First-principles data

crystal  space group  system  theory  average nearest-neighbor outward relaxation at the defect site [angstrom]  largest displacement of a host atom [angstrom]
costibite CoSbS  Pmn2_1, #31  neutral sulfur on the cobalt site, cell size N_atoms = 24  DFT (PBEsol)  0.213  0.246
tetragonal Zn3P2  -  neutral phosphorus vacancy (site 3 of 3), cell size N_atoms = 40  DFT (PBE)  -0.222  0.357
2H-MoSe2  -  neutral molybdenum vacancy, cell size N_atoms = 24  r2SCAN+rVV10  -0.037  0.038
AlP  Pa-3, #205  neutral phosphorus vacancy, cell size N_atoms = 32  DFT (r2SCAN)  -0.098  0.523
CaZnPI  R3m, #160  neutral calcium on the zinc site, cell size N_atoms = 28  DFT (PBE)  0.049  0.137
HfSSe  P-3m1, #164  neutral sulfur vacancy, cell size N_atoms = 24  PBE+D3(BJ)  0.063  0.063
CdHgSSe  Pmm2, #25  neutral selenium vacancy, cell size N_atoms = 32  DFT (PBE)  -0.117  0.787
Fe6PtNi  Fm-3m, #225  neutral platinum vacancy, cell size N_atoms = 32  DFT (PBE)  -0.074  0.074
ordered Ge0.875Si0.125  Cmm2, #35  neutral germanium vacancy (site 4 of 5), cell size N_atoms = 32  DFT (PBEsol)  -0.348  0.437
Al2TaNbN4O2  P1, #1  neutral aluminum vacancy (site 1 of 2), cell size N_atoms = 30  DFT (PBE)  0.205  0.316
InAlBN3  Cm, #8  neutral boron vacancy (next to 3 N), cell size N_atoms = 36  DFT (PBEsol)  0.289  0.606
ordered Mg0.6Zn0.4O  C2/m, #12  neutral oxygen vacancy (next to 2 Mg and 4 Zn), cell size N_atoms = 30  DFT (PBEsol)  -0.068  0.142